When Mo_Y in YO glass (atomic ratio Y:O = 40:60) (mean of the individual site values) is calculated with DFT-HSE06 (remark: this method missed its lab check; a learned potential made the glass; often inside a band), the vertical level above valence band (charge 0 to -1) is 5.40 eV and the vertical level below conduction band (charge 0 to -1) is -0.23 eV.
When Ge–Sb–Se glass (5 at.% Ge, 39 at.% Sb and 56 at.% Se) is calculated with r²SCAN+rVV10 (remark: a learned potential made the glass), the harmonic heat capacity (100 K) is 0.199 J/(g K), the harmonic heat capacity (150 K) is 0.228 J/(g K), the harmonic heat capacity (200 K) is 0.242 J/(g K), the harmonic heat capacity (250 K) is 0.248 J/(g K), the harmonic heat capacity (300 K) is 0.252 J/(g K) and the harmonic heat capacity (400 K) is 0.256 J/(g K).
When amorphous Hf42Nb35La18Si5 oxide is calculated with r²SCAN+rVV10 (remark: a learned potential made the glass), the harmonic heat capacity (500 K) is 0.409 J/(g K) and the harmonic heat capacity (600 K) is 0.423 J/(g K).
We ran r²SCAN+rVV10 on amorphous Si90H10 at 2.313 g/cm³ (remark: a learned potential made the glass) and found that its Cahill-Pohl minimum thermal conductivity at 300 K is 1.1 W/(m K), its Cahill-Pohl minimum thermal conductivity at high temperature is 1.3 W/(m K), its longitudinal speed of sound is 7.49 km/s and its transverse speed of sound is 4.24 km/s.
We ran DFT-r2SCAN on SiLaScOx glass (Si:La:Sc = 65:21:14) (remark: a learned potential made the glass) and found that its theoretical gap with tail states is 4.516 eV.
When Re_In in InGaZnO glass (atomic ratio In:Ga:Zn:O = 14.3:14.3:14.3:57.1) (mean of the individual site values) is calculated with DFT-HSE06 (remark: this method missed its lab check; a learned potential made the glass), the vertical level above valence band (charge +2 to +3) is 0.58 eV, the vertical level below conduction band (charge +2 to +3) is 2.11 eV, the vertical level above valence band (charge +1 to +2) is 1.05 eV and the vertical level below conduction band (charge +1 to +2) is 1.64 eV.
When Ga-Al-O glass (cation ratio Ga:Al = 89:11) is calculated with r²SCAN with HSE06's shift (remark: a learned potential made the glass), the refractive index at 633 nm is 1.865.
We ran DFT-HSE06 on Ge–Si–Sb–Te–S glass (32 at.% Ge, 20 at.% Si, 5 at.% Sb, 31 at.% Te and 12 at.% S) (remark: a learned potential made the glass) and found that its theoretical gap without tail states is 1.564 eV.
We ran r²SCAN+rVV10 on Si-La-Al-O-N glass (cation ratio Si:La:Al = 52:35:13, N/(N+O) = 0.37) (remark: a learned potential made the glass; this method failed its lab check; its conductivities tend to be low) and found that its Allen-Feldman thermal conductivity at 300 K is 0.711 W/(m K) and its thermal diffusivity at 300 K is 0.356 mm²/s.
When TiPbNbOx glass (Ti:Pb:Nb = 51:40:9) is calculated with r²SCAN+rVV10 (remark: a learned potential made the glass), the Cahill-Pohl minimum thermal conductivity at 300 K is 0.67 W/(m K), the Cahill-Pohl minimum thermal conductivity at high temperature is 0.71 W/(m K), the longitudinal speed of sound is 3.77 km/s and the transverse speed of sound is 1.93 km/s.
We ran DFT-r2SCAN on amorphous Si62Al33La5 oxide (remark: a learned potential made the glass) and found that its formation energy is -3.000 eV/atom.
We ran r²SCAN+rVV10 on ZrLaHfOx glass (Zr:La:Hf = 58:25:17) (remark: a learned potential made the glass) and found that its density is 6.25 g/cm³.